Computed values

Q: What does DFT (LDA) give for antipolar orthorhombic (Pbca) Hf0.5Zr0.5O2 co-doped with 9.38 cat.% Al and 9.38 cat.% P (fully relaxed Hf13Zr13Al3P3O64 supercell, one special quasi-random structure) (remark: not checked against measurements)?
A: The energy relative to the monoclinic phase is 140.6 meV per formula unit.

Task: estimate the harmonic transition-state theory on optB88-vdW//rev-vdW-DF2 result for the reaction chd* → cyclo[CH2CHCHCHCHCH]* + H* on Ir(111) precovered with 11.6 F per nm² (1.03 nm² cell, chd: 1,3-cyclohexadiene) (remark: the same calculation in rev-vdW-DF2 missed its lab check on clean surfaces' barriers; may be too fast, as any rise to the separated fragments isn't counted).
Answer: log10 of the forward rate constant in s⁻¹ (200 °C) 8.7, log10 of the forward rate constant in s⁻¹ (300 °C) 9.5 and log10 of the forward rate constant in s⁻¹ (400 °C) 10.0

Task: estimate the DFT-HSE06 result for tetragonal (P42/nmc) HfO2 with Er on 12.5% of the cation sites and compensating vacancies on 3.12% of the O sites (stress-free, one quasi-random Hf28Er4O62 cell) (remark: not checked against measurements; the tetragonal cell is distorted, and is tetragonal only on average).
Answer: shortest edge of the pseudocubic cell 5.111 Å, middle edge of the pseudocubic cell 5.113 Å and longest edge of the pseudocubic cell 5.139 Å

Q: What does scalar-relativistic r²SCAN give for the isolated neutral Si–Lu diatomic system (lowest electronic state found, relative to the separated-atom limit) (remark: not checked against measurements)?
A: The interaction energy (0.25 Å apart) is 9384.5 eV, the interaction energy (0.3 Å apart) is 5938.8 eV, the interaction energy (0.35 Å apart) is 3951.4 eV, the interaction energy (0.4 Å apart) is 2742.0 eV, the interaction energy (0.45 Å apart) is 1956.5 eV and the interaction energy (0.5 Å apart) is 1416.3 eV.